Simulation summary

amorphous InGaZnO4 of low density (5.53 g/cm³), Ga atom (bonded to 5 O; 3.67 Å from the defect) at an O vacancy holding one H (charge -1; as H on metal; the missing O was bonded to 1 Ga and 3 Zn; nearest metals Zn at 2.0 Å, Ga at 2.2 Å, Zn at 2.5 Å, Zn at 2.5 Å and Zn at 2.7 Å)
functional: HSE06 on r2SCAN geometries
remark: such values missed their lab check; a learned potential made the glass; it may ionize in a larger cell; metals trap two of the electrons, and in HSE06 such forms are almost never as stable as charge +1
quadrupole coupling C_Q of ⁷¹Ga: -9.1 MHz